Computed values

crystal, symmetry, system, expt., method, remark, result
K2NiF4-type Ba2ZrO4, -, -, -, "r²SCAN, of the electrons alone, at long wavelengths", -, refr. index 2.038; refractive index anisotropy (Δn) 0.032
LiBaSn3, #107, -, -, DFT (r2SCAN), -, volume 28.9 Å³ per atom
RbScTe4, #125, -, -, r²SCAN+rVV10, -, volume 33.0 Å³ per atom
RbRh2P2, #129, -, -, r²SCAN+rVV10, -, theoretical density 5.63 g cm⁻³; energy relative to competing phases 286 meV per atom; atomisation energy per atom 4.46 eV atom⁻¹; Fermi-level density of states 0.51 per eV per atom
Cs3MgBr5, I4/mcm, -, -, DFT (r2SCAN), -, theoretical density 3.76 g cm⁻³; energy relative to competing phases -4 meV per atom; atomisation energy per atom 3.12 eV atom⁻¹
GeSb2Te4 (GST124), #160, -, -, r²SCAN+D4, -, magnetization M 0.00 Bohr magnetons per atom
PbGa2O4, #40, -, -, DFT (r2SCAN), -, hole effective mass in the heaviest direction 20.3 mₑ; vertical energy spacing from the valence band edge to the next band below 0.52 eV; closest approach in energy of the next band to the lowest conduction band in the vicinity of the CBM 1.02 eV; minimum VB1–VB2 splitting over states near the VBM 0.24 eV
Hf3Te2, #139, -, -, r²SCAN+D4, -, magnetization M 0.00 Bohr magnetons per atom
SbBr2, #125, -, -, r²SCAN+D4, -, volume 32.2 Å³ per atom
HfNiSi3, Cmmm, -, -, DFT (r2SCAN), -, theoretical density 7.27 g cm⁻³; atomisation energy per atom 5.54 eV atom⁻¹; Fermi-level density of states 0.177 per eV per atom
cubic perovskite cesium cadmium fluoride, #221, "gap: HSE06, wavelength: 589, thickness: 500", -, "r²SCAN with independent particles and HSE06's gap, at 589 nm", -, sub-direct-gap refractive index n(589 nm) 1.58; birefringence Δn at 589 nm for a photon energy below the direct gap 0.000
LiHo(CO3)2, R-3, -, -, DFT (r2SCAN), 4f moments left out, magnetization M 0.00 Bohr magnetons per atom
CrB-type niobium monoboride, -, -, -, DFT (r2SCAN), -, "phonon-limited electrical resistivity at room temperature in the lowest-resistivity direction 8.37 μΩ cm; resistivity anisotropy ρ_max/ρ_min 1.53; electrical resistivity due to phonon scattering at 77 K, calculated with Ziman's formula and the r2SCAN functional 0.62 μΩ cm; temperature coefficient of resistivity (TCR) due to electron-phonon scattering at room temperature, calculated with r2SCAN 0.455 % per K; τ_Drude (300 K, r2SCAN) 21.0 fs; r2SCAN plasma frequency 4.90 eV"
Li3MnCuAs2, Pmm2, -, -, DFT (r2SCAN), -, largest site-resolved magnetic moment 4.01 Bohr magnetons; net magnetization 0.00 T; min(E_non-FM) − EFM -163 meV per magnetic atom
ZnGa2P4, P21/c, -, -, DFT (r2SCAN), -, volume 20.0 Å³ per atom
Li2AlCl5, P21, -, -, r²SCAN+rVV10, -, theoretical density 1.91 g cm⁻³; energy relative to competing phases 30 meV per atom; atomisation energy per atom 3.66 eV atom⁻¹
IrO3 (iridium trioxide), #63, -, -, vdW-DF3-opt2, -, magnetization M 0.00 Bohr magnetons per atom
tetragonal zinc orthotitanate, -, -, -, DD-r²SCANH with spin-orbit coupling, -, offset of the lowest direct gap above the band gap computed with DD-r²SCANH 0.00 eV
KNb5O13, #57, -, -, DFT (r2SCAN), -, theoretical density 4.58 g cm⁻³; energy relative to competing phases -11 meV per atom; atomisation energy per atom 6.56 eV atom⁻¹
NpRh3, Pm-3m, -, -, DFT (r2SCAN), -, magnetization M 0.00 Bohr magnetons per atom
BiCl3 (bismuth chloride), #176, -, -, time-dependent LDA, -, main peak position of the TDDFT energy-loss function 19.5 eV
AgBI4, #82, -, -, hybrid DFT (HSE06), -, calculated E_gap 3.74 eV
Li4PdPt3, #187, -, -, optB86b-vdW, -, theoretical density 10.93 g cm⁻³; energy relative to competing phases -3 meV per atom; Fermi-level density of states 0.30 per eV per atom
ordered Sn0.5Si0.5F3, #1, -, -, DFT (r2SCAN), -, energy relative to competing phases 23 meV per atom
Li6BAs3, #167, -, -, r²SCAN+D4, -, volume 16.5 Å³ per atom
RbNbS3, #36, -, -, r²SCAN+rVV10, -, theoretical density 3.42 g cm⁻³; energy relative to competing phases 15 meV per atom; atomisation energy per atom 4.65 eV atom⁻¹
CdSiP2, I-42d, -, density 4 g/cm³ (chalcopyrite), r²SCAN+rVV10, -, theoretical density 3.99 g cm⁻³; atomisation energy per atom 3.59 eV atom⁻¹
Sc2HfSe4, Pm, -, -, r²SCAN+rVV10, -, volume 22.1 Å³ per atom
RaAcIn2, #123, -, -, DFT (r2SCAN), -, volume 38.5 Å³ per atom
defect chalcopyrite ZnGa2Te4, I-4, -, -, "r²SCAN, static, by perturbation theory", -, powder-averaged static SHG coefficient 84.36 pm/V; maximum static SHG coefficient for parallel polarizations 115.25 pm/V
InSnF3, #99, -, -, r²SCANh, -, volume 21.3 Å³ per atom
Li4SrP2, #166, -, -, DFT (r2SCAN), without LO-TO splitting, maximum zone-center phonon frequency (no LO-TO splitting) 452 1/cm